Computed values

Formula & Space group & Method & Remark & Energy of mixing from CaSiO3 and CaGeO3 in the Pm-3m structure [meV/atom] \\
\hline
ordered CaSi$_{0.5}$Ge$_{0.5}$O$_3$ & Fm$\bar{3}$m & AM05 & doubtful: the cell and its end members may not have kept one structure & 1.687 \\